Simulation summary

Within a mean-field microkinetic model on r2SCAN+rVV10//rev-vdW-DF2 (worse than guessing on published processes), thermal ALD of Ir on Ir(111) from Ir(Me-amd)(CO)2, then O2, then CH3OH (doses: 10 Pa for 2 s then 100 Pa for 10 s then 100 Pa for 10 s, with 5 s purges, Me-amd: N,N'-dimethylacetamidinate) (remark: this model missed its lab check; the model has no sink for the precursor's carbon, so any that stays limits growth) is found to have a minimum temperature of the ALD window, scanned from 50 to 400 °C of 250 °C. Within PBEsol ΔSCF on HSE06 geometries, an added N atom (bonded to 1 H at 1.01 Å, 1 O at 1.43 Å, 1 Zn at 1.94 Å and 1 In at 2.12 Å; 2.0 Å into the amorphous In3GaZn2O8 from the interface) at N on O's site with added H (charge +2; 1.6 Å into the amorphous In3GaZn2O8 from the interface) in a stack of amorphous In3GaZn2O8 capped with amorphous HfO2 (remark: atoms' shifts narrowly missed their lab check; one small model of the interface; includes a wider rearrangement of the stack; a lower structure may be missing) is found to have a N 1s core-level binding energy referenced to the a-In3GaZn2O8 VBM (calibrated against one experimental line) of 398.14 eV.